Computed values

tetragonal SrWO4 (001) grown on orthorhombic SrBi2Ta2O9 (100) by r2SCAN+rVV10 with HSE06 band edges => valence band offset (film relative to the substrate) -0.610 eV, conduction band offset (film relative to the substrate) 1.60 eV
tetragonal PbF4 (001) grown on TiO2 (100) [P42/mnm] by r2SCAN+rVV10 with HSE06 band edges => valence band offset (film relative to the substrate) -1.79 eV, conduction band offset (film relative to the substrate) -1.41 eV
hexagonal WS2 (0001) grown on cubic HfO2 (111) by r2SCAN+rVV10 with HSE06 band edges => valence band offset (film relative to the substrate) 2.52 eV, conduction band offset (film relative to the substrate) -1.41 eV
orthorhombic Rb2S3 (110) grown on tetragonal PbTiO3 (100) by r2SCAN+rVV10 with HSE06 band edges => valence band offset (film relative to the substrate) 0.991 eV, conduction band offset (film relative to the substrate) 0.529 eV
trigonal SiO2 (01-11) grown on monoclinic LaNbO4 (110) by r2SCAN+rVV10 with HSE06 band edges => valence band offset (film relative to the substrate) -1.20 eV, conduction band offset (film relative to the substrate) 1.41 eV
tetragonal AgAlSe2 (101) grown on NaCl-type LiI (100) by r2SCAN+rVV10 with HSE06 band edges => valence band offset (film relative to the substrate) 0.567 eV, conduction band offset (film relative to the substrate) -2.08 eV
Fm-3m RbF(100) on Pm-3m PbTiO3(100) by r2SCAN+rVV10 with HSE06 band edges => valence band offset (film relative to the substrate) -3.43 eV, conduction band offset (film relative to the substrate) 1.61 eV
trigonal SnSe2 (0001) grown on rhombohedral ScCl3 (0001) by r2SCAN+rVV10 with HSE06 band edges => valence band offset (film relative to the substrate) 2.66 eV, conduction band offset (film relative to the substrate) -1.23 eV
I4/m Ba2CaWO6(110) on C2/m Ga2O3(100) by r2SCAN+rVV10 with HSE06 band edges => valence band offset (film relative to the substrate) 0.0688 eV, conduction band offset (film relative to the substrate) 0.146 eV
orthorhombic MgB7 (001) grown on cubic ZnS (110) by r2SCAN+rVV10 with HSE06 band edges => valence band offset (film relative to the substrate) 1.11 eV, conduction band offset (film relative to the substrate) -0.139 eV
CrVO4-type InVO4 (010) grown on TiO2 (110) [P42/mnm] by r2SCAN+rVV10 with HSE06 band edges => valence band offset (film relative to the substrate) -2.47 eV, conduction band offset (film relative to the substrate) -1.20 eV
cubic SrF2 (111) grown on tetragonal LaOF (101) by r2SCAN+rVV10 with HSE06 band edges => valence band offset (film relative to the substrate) -2.90 eV, conduction band offset (film relative to the substrate) -0.220 eV